Computed values

## low-density amorphous InGaZnO4 (4.75 g/cm³), Zn atom (bonded to 3 O at 1.85 to 1.89 Å), undefected host, quenched structure no. 1
DFT-r2SCAN results
remark: such values missed their lab check; a learned potential made the glass
⁶⁷Zn NQCC (C_Q): 58.9 MHz
asymmetry ηQ of the quadrupole coupling tensor: 0.16